| compound | space group | functional | remark | electron band mass [m0] |
|---|---|---|---|---|
| tetragonal Tl2Te5 | No. 87 | r²SCAN | doubtful | 0.26 |
| orthorhombic CdLiRbSeS | No. 20 | GGA-PBEsol | - | 0.20 |
| orthorhombic AlInBSb3 | No. 31 | r²SCAN | - | 0.06 |
| Cd2MgZn3Te6 | P1 | PBEsol+U | - | 0.09 |
| orthorhombic InZn2PN4 | No. 31 | r²SCAN | - | 0.26 |
| monoclinic lithium triniobate | No. 15 | GGA-PBEsol | - | 1.40 |
| monoclinic ThHf2O3I6 | No. 8 | HSE06+D3(BJ) | - | 0.46 |
| cubic Lu2BaO4 | No. 227 | GGA-PBEsol | - | 0.38 |
| MgTlBiCl6 | P312 | rVV10+SOC | doubtful: it relaxed to a cell whose proportions differ from the given one's by over 8% | 1.43 |
| orthorhombic HfSiGe2O8 | No. 35 | LDA | - | 0.36 |
| rhombohedral BaAs2Te4 | No. 166 | SCAN | - | 0.12 |
| orthorhombic HfLi2Rb2Se4 | No. 21 | vdW-DF2 | - | 0.55 |
| tetragonal InAg2BSe4 | No. 82 | GGA-PBEsol | - | 0.07 |
| MgGa2S3Se | P1 | HSE06 | - | 0.25 |
| hexagonal BeSnSeTe | No. 186 | LDA | doubtful: the gap is so narrow that the bands may be inverted | 0.43 |
| rhombohedral Al2InScN4 | No. 166 | SCAN | - | 0.52 |
| cubic RbNaTe | No. 216 | r²SCAN | - | 0.28 |
| ScSbO3 | R3m | GGA-PBEsol | - | 0.59 |
| Sr2BaPbS4 | P2/m | mBEEF | - | 0.45 |
| monoclinic Ga2Fr2P2O | No. 12 | r²SCAN | - | 0.30 |
| tetragonal Al2TeSe4 | No. 87 | PBEsol+D3(BJ) | doubtful: the k-points may have missed a band edge, or a crossing of bands | 0.90 |
| Cu2HgSiSe4 | I-42m | r²SCAN | doubtful: the gap is so narrow that the bands may be inverted | 0.05 |
| monoclinic Hg2Zn3CdS5Se | No. 8 | r²SCAN | - | 0.12 |
| monoclinic Zn2HgCd3Se6 | No. 8 | GGA-PBEsol | - | 0.04 |